According to r2SCAN+rVV10, Ag2CuSiTe4 (space group #82) has an absorption of a small sphere in water (400 to 700 nm) of 6.8 μm²/μm³ and an absorption of a small sphere in water (700 to 1350 nm) of 12 μm²/μm³.
At the DFT (r2SCAN) level, ZrCoB4 (space group #55) shows an absorption of a small sphere in water (400 to 700 nm) of 14 μm²/μm³ and an absorption of a small sphere in water (700 to 1350 nm) of 5.9 μm²/μm³.
According to DFT (r2SCAN), beta-LiPb (space group Pm-3m) has an absorption of a small sphere in water (400 to 700 nm) of 6.4 μm²/μm³ and an absorption of a small sphere in water (700 to 1350 nm) of 0.36 μm²/μm³.
At the DFT (r2SCAN) level, Sc8CO3S3 (space group #166) shows an absorption of a small sphere in water (400 to 700 nm) of 34 μm²/μm³ and an absorption of a small sphere in water (700 to 1350 nm) of 7.5 μm²/μm³.